Computed values

otherwise H-covered Si(110), band of the Ge-H stretch of GeH bonded to two Ge (one mode per cell) at the reacting site after the step GeH3* → GeH* + H2(g) (at two bonded surface atoms (Ge-GeH3 and Ge-H)), 1.3 nm² cell by PBEsol (remark: the product may have lower forms) -> vibrational frequency in the harmonic approximation 1839 cm⁻¹
V_N at a (10-10) 180° domain wall in wurtzite GaN, inversion boundary IDB* with zigzag structure, defect with q = +3, periodic wall area 99 Å² per defect, wall moved without bending by r²SCAN+rVV10 (remark: not checked against measurements; uncorrected for its images' field, which can attract the wall) -> domain-wall step barrier through the defect, easier direction 2.310 eV, energy barrier for the DW to step through the point defect, hard direction of motion 3.074 eV, highest overall energy barrier for domain-wall motion past the defect in the easier direction 3.933 eV, overall energy barrier for the domain wall to pass the defect, harder direction 3.949 eV
a free-standing (011) film of 8 cation layers cut from polar orthorhombic (Pca21) HfO2, polar axis c, with 3 H2O taken up on each face and 1 × (H⁺ taken off on the positive face and H⁺ added on the negative face) per 37 Å² cell by r²SCAN+rVV10 (remark: not checked against measurements; some molecules are loosely bound and turn easily; sensitive to the arrangement of H; the k-mesh can miss a band edge) -> ionization energy (IE) of the surface toward which the polarization points 6.50 eV, IE of the P⁻ face 6.58 eV, electron affinity of the positive polar surface 1.50 eV, electron affinity (negative polarization face) 1.58 eV, computed bandgap energy (counting any surface states) 5.00 eV
HfF4(100), reaction Hf* + 4 F* + 3 SiBr4(g) → Hf vacancy + HfFBr3(g) + 3 SiFBr3(g) at a top Hf atom (originally bonded to 6 F), 1.52 nm² cell by RPBE//r²SCAN+rVV10 (remark: r2SCAN+rVV10 missed its lab check on which materials etch) -> total reaction energy per atom removed 0.12 eV
amorphous In-Ga-Zn oxide (In:Ga:Zn = 2:2:1), Ga atom (bonded to 4 O; 2.85 Å from the defect) at interstitial H (charge +1; as a hydroxyl; nearest metals Ga at 2.3 Å, Zn at 2.6 Å, Ga at 2.9 Å, In at 3.1 Å and Ga at 3.2 Å) by r2SCAN (remark: such values missed their lab check; a learned potential made the glass; includes a lasting rearrangement of the glass) -> ⁷¹Ga quadrupolar coupling constant C_Q -18.8 MHz, quadrupole asymmetry parameter η 0.64
aqueous-phase [Bi(H2PO4)(H2O)7]2+, square antiprismatic, singlet, ligand bound by 1 phosphoryl O, protonated at phosphoryl O ×2; ligand, in any protonation state: phosphate by B3LYP-D4/C-PCM with no outer waters -> O–H bond length for the most positively charged H 0.973 Å, ZPE 549.5 kJ mol⁻¹, coordination number of bismuth 8
reaction [RuF2(OH)2(H2O)2] + HF ⇌ [RuF3(OH)(H2O)2] + H2O in aqueous solution by ωB97M-V/SMD//B3LYP-D4 with no outer waters (remark: not checked against measurements, and ωB97M-V/SMD's mean absolute error on binding constants is 8.1 log units) -> log K_eq at 25 °C 3.3, standard reaction Gibbs energy at 25 °C -19.0 kJ mol⁻¹
gaseous NiCl2(SMe2)⁻, doublet, anion of: dichloro(dimethyl sulfide)nickel by ωB97X-D3(BJ) -> centre-to-ligand Ni–Cl distance 2.247 Å, interatomic distance d(Ni-S) 2.264 Å, Cl-Ni-Cl bond angle 152 °, angle Cl-Ni-S 104 °
amorphous SiO2 with 4.1 OH per nm², reaction O-H* + SiMe3(NEt2) → O-SiMe3* + HNEt2 (SiMe3(NEt2) = (diethylamino)trimethylsilane), 1.45 nm² cell, gas at 10 Pa by transition-state theory on HSE06-D3(BJ)//r²SCAN+rVV10 (remark: not checked against measurements; one patch of a glass that a learned potential made; the reference surface relaxed to a lower form; the slab has a lower form) -> E_A (Arrhenius) for volatile product desorption at 250 °C 0.52 eV, common logarithm of k_des in s⁻¹ for the volatile product at 250 °C 11.6
Be-doped wurtzite Al0.67Sc0.33N with 6.25% cation substitution and compensating N vacancies on 2.08% of N sites, stress-free, Al29Sc16Be3N47 SQS supercell, one configuration, monodomain by r2SCAN (remark: not checked against measurements) -> stiffness coefficient C11 281 GPa, stiffness coefficient C12 130 GPa, stiffness coefficient C13 119 GPa, stiffness coefficient C33 204 GPa, stiffness coefficient C44 90 GPa
rhombohedral indium gallium zinc oxide in R3m, zinc-site phosphorus, modeled as ordered, 1 x 10^20 defects per cm^3 of charge +3, ignoring phonon scattering by free carriers, mean over all directions by HSE06 (partly with r²SCAN force constants) + T-matrix and Boltzmann transport (remark: the same calculation in r2SCAN missed its lab check on dopants that give free carriers; the defect's scattering is probably a little low; the real, disordered material conducts heat much less well; probably a little high, from the phonon mesh) -> phonon thermal conductivity degradation (T = 300 K) 34 %, defect contribution to the thermal resistivity at 300 K 20 m K/kW
a perfect crystal of bcc Mo, pulled normal to (310) at 0 K with the lateral lattice held and no shear, in its smallest cell, which allows no slip, tension positive by PBEsol -> normal stress under 0% tensile strain -0.2 GPa, normal stress under 3% tensile strain 12.7 GPa, normal stress under 6% tensile strain 22.9 GPa, normal stress under 9% tensile strain 30.7 GPa, normal stress under 12% tensile strain 36.3 GPa, normal stress under 15% tensile strain 39.7 GPa
Sc/Ta-codoped ZrO2 in the antipolar Pbca phase, 6.25 cation% Sc and 6.25 cation% Ta, unstressed, disorder represented by a single Zr28Sc2Ta2O64 quasirandom cell by HSE06 on r²SCAN+rVV10 geometries (remark: not checked against measurements) -> relative energy with respect to the ferroelectric Pca2_1 phase -6.2 meV per formula unit
TiC in Fm-3m, randomly placed Ti vacancies, 2.9 per 100 lattice sites, or 6% of the Ti sites by PBEsol -> d_min(Ti–Ti) 2.97 Å, minimum Ti–C nearest-neighbor distance 2.06 Å, d_min(C–C) 2.92 Å
gaseous AsHMe2, name: dimethylarsine by ωB97X-D3(BJ) -> Hirshfeld partial charge on arsenic 0.13 e, Hirshfeld partial charge on the terminal hydrogen bound to the central arsenic -0.03 e, Hirshfeld charge on each CH3 ligand -0.05 e
gas-phase reaction InH2(iBu) → InH + isobutane by transition-state theory on r²SCAN-D4//PBE0-D3(BJ) (remark: not checked against measurements) -> log10 of the high-pressure-limit rate constant in s⁻¹ at 200 °C -7.4, log10 of the high-pressure-limit rate constant in s⁻¹ at 300 °C -3.8, log10 of the high-pressure-limit rate constant in s⁻¹ at 400 °C -1.2
interstitial H near the interface of SiO2 on Si(001) (model 2), 5.3 Å into the amorphous SiO2 from interface 1, bonded to 1 O at charge +1, bonded to 1 Si at charge -1, Fermi level at the VBM of Si, against H2 molecules by r2SCAN (remark: one site in one model; not checked against measurements) -> formation energy for a defect charge of +1 1.20 eV, formation energy for a defect charge of 0 2.26 eV
one Sb atom on a free-standing trigonal-prismatic (1H) MoSe2 monolayer missing one Se atom from its upper face, transition state for permeation through the layer by r²SCAN+rVV10 -> energy penalty for distorting the sheet 6.00 eV
wurtzite GaN co-doped with Ca (16.7% of cation sites) and Sn (16.7% of cation sites), unstressed, disorder represented by a single Ga32Ca8Sn8N48 quasirandom cell by r2SCAN (remark: not checked against measurements) -> piezoelectrically stiffened longitudinal sound velocity along the c axis 6.84 km/s
the gas-phase dissociative electron attachment e⁻ + MnO3Cl → MnO3 + Cl⁻ by r²SCAN-D4//ωB97X-D3(BJ) (remark: not checked against measurements; the double hybrid and the other functionals disagree) -> 0 K thermochemical limit for the reaction -0.67 eV
the 180° domain wall on (21-30) in wurtzite Al0.417Ga0.583N, an IDB* with a kink every 2½ cells, whose step moves those kinks, one random arrangement of 216 sites by LDA on r²SCAN+rVV10 geometries (remark: not checked against measurements) -> DW energy 365 mJ/m²
β-Si3N4 in P63/m, As on Si's site, charge +1, no free-carrier scattering, 1e20 defects/cm³ by PBEsol (partly with r²SCAN force constants) + T-matrix and Boltzmann transport (remark: the same calculation in r2SCAN missed its lab check on dopants that give free carriers; this method makes the pure crystal's conductivity far too high) -> mode-averaged phonon scattering rate at 2 THz due solely to defect-induced mass disorder 0.51 ns⁻¹, mode-averaged phonon scattering rate at 3 THz due solely to defect-induced mass disorder 3.8 ns⁻¹, mode-averaged phonon scattering rate at 4 THz due solely to defect-induced mass disorder 12 ns⁻¹, mode-averaged phonon scattering rate at 6 THz due solely to defect-induced mass disorder 95 ns⁻¹, mode-averaged phonon scattering rate at 8 THz due solely to defect-induced mass disorder 65 ns⁻¹, mode-averaged phonon scattering rate at 12 THz due solely to defect-induced mass disorder 49 ns⁻¹
monoclinic HZO in Pc, lithium diffusing interstitially, an ordered alloy, path: the lowest for long-range travel along one line, charge +1 by r2SCAN (remark: a rival form or path lies close; not checked against measurements) -> migration barrier at a hydrostatic volumetric strain of -1.5% 1.191 eV, migration barrier at a hydrostatic volumetric strain of +1.5% 1.191 eV, activation energy for migration under -2% biaxial strain in the (001) plane 1.203 eV, activation energy for migration under +2% biaxial strain in the (001) plane 1.201 eV, migration barrier E_m, uniaxially stressed along [100] to -1% strain 1.200 eV, migration barrier E_m, uniaxially stressed along [100] to +1% strain 1.183 eV
zinc-blende SiGe in F-43m, pair made of silicon-site boron and a germanium monovacancy, ordered alloy, total magnetic moment 0 μB for q = -1 and 1 μB for q = -2 by DD-r²SCAN (remark: the same atoms are lower as another defect; the spin is unsure; the pair isn't bound at some charges; such values missed their lab check) -> vertical absorption energy for exciting an electron from the defect at charge -2 to the conduction band 0.37 eV, vertical optical emission energy, defect to valence band, charge -2 before capture 0.72 eV, vertical optical ionization energy, hole to the valence band, initial charge state -1 1.09 eV